Computed values

Formula, Symmetry, System, Functional, Remark, Surface energy [J/m²], lab value
In5ScO8, "R-3m, rhombohedral", (01-12) surface plane, r2SCAN+rVV10, may be polar, 1.0, -
Sc2Mn6S9, "P-31m, trigonal", (2-1-11) surface plane, r2SCAN, -, 0.6, -
CrTl2LiF6, "P-3m1, trigonal", (10-12) surface plane, r2SCAN, -, 0.3, -
HfTi2O, Cmmm, (021) surface, r2SCAN, -, 2.1, -
ZnRaCl2F2, "Cmc21, orthorhombic", (110) surface plane, r2SCAN, -, 0.2, -
GaZnGeN3, "Pna21, orthorhombic", (100) surface plane, r2SCAN, -, 1.8, -
Cu3AlS4, I-42m, (101) surface, r2SCAN, -, 0.7, -
Cd3MgSb2As6, "P1, triclinic", (22-1) surface plane, r2SCAN+rVV10, may be polar, 0.7, -
Mg7ZnO8, Fm-3m, (311) surface, r2SCAN, -, 2.1, -
Be4Ni4P, "R3m, rhombohedral", "(11-20) surface plane, spin-unpolarized", PBEsol, -, 2.1, -
Au3Cs, "R-3m, rhombohedral", (10-17) surface plane, r2SCAN+rVV10, -, 0.6, -
Al2O3, "Cmc21, orthorhombic", (010) surface plane, r2SCAN, -, 1.4, Al2O3 (phase not stated): mean surface energy 0.905 J/m² (face)